Simulation summary

Q: What does HSE give for Hf$_2$TiRu (P4/mmm, #123) ((001) in-plane biaxial strain of +1.5%)?
A: The density of states within about 0.2 eV of the Fermi level is 0.867 states/eV per atom and the mean Fermi velocity is 4.031 10⁵ m/s.

Task: estimate the TM result for YGa$_2$Sb (P4/mmm, #123).
Answer: density of states within about 0.2 eV of the Fermi level 0.324 states/eV per atom

Task: estimate the r²SCAN result for TaPbSe$_2$ (P6$_3$/mmc, #194).
Answer: density of states within about 0.2 eV of the Fermi level 0.424 states/eV per atom, shear modulus (Hill average) 24.78 GPa, Young's modulus (Hill average) 65.95 GPa, elastic constant C11 136.6 GPa, elastic constant C12 46.03 GPa and elastic constant C13 17.00 GPa

Task: estimate the TM result for TiCo$_2$Si$_6$ (P$\bar{3}$m1, #164) (-3% equibiaxial strain in (11$\bar{2}$0), other strain components zero).
Answer: density of states within about 0.2 eV of the Fermi level 0.342 states/eV per atom

Measurements on NiO (rock salt, Fm-3m) find an ordered moment of 2 μB (for Ni).
Q: What does r²SCAN+SOC give for CsCl-type NiO (remark: not the ground state)?
A: The density of states within about 0.2 eV of the Fermi level is 1.018 states/eV per atom, the largest spin moment on one atom is 1.479 μB and the largest orbital moment on one atom, in size is 0.112 μB.

Q: What does r²SCAN give for Sc2Pd3Ag (P4mm)?
A: The density of states within about 0.2 eV of the Fermi level is 0.564 states/eV per atom.

Q: What does r²SCAN give for Zr3O (P6322) (at 10 GPa)?
A: The density of states within about 0.2 eV of the Fermi level is 0.571 states/eV per atom.

Q: What does GAM give for Sc$_2$SbSe (R$\bar{3}$m, #166) (using the Sc$_2$SbTe cell parameters)?
A: The density of states within about 0.2 eV of the Fermi level is 0.596 states/eV per atom and the mean Fermi velocity is 4.113 10⁵ m/s.

Q: What does GGA-PBEsol give for Ni$_2$Cu$_2$Zn (R$\bar{3}$m, #166)?
A: The density of states within about 0.2 eV of the Fermi level is 0.927 states/eV per atom, the spin polarisation near the Fermi level is -53.40 %, the shear modulus (Hill average) is 64.73 GPa, the Young's modulus (Hill average) is 172.7 GPa, the elastic constant C11 is 291.6 GPa and the elastic constant C12 is 126.9 GPa.

Task: estimate the GGA-PBEsol result for MgHf$_3$N$_4$ (I4/mmm, #139) ([001] axis strained uniaxially by +0.75%).
Answer: density of states within about 0.2 eV of the Fermi level 0.196 states/eV per atom, energy relative to the unstrained cell 0.944 meV/atom and uniaxial stress, positive in tension 3.571 GPa

Task: estimate the GGA-PBEsol result for V$_6$O (P$\bar{3}$1m, #162) (using the Fe$_6$O cell parameters).
Answer: density of states within about 0.2 eV of the Fermi level 1.234 states/eV per atom

Task: estimate the LDA result for Heusler MnFe$_2$Si (remark: doubtful: the average over energy may be far from the value at the Fermi level itself, and can even change the other way).
Answer: density of states within about 0.2 eV of the Fermi level 1.017 states/eV per atom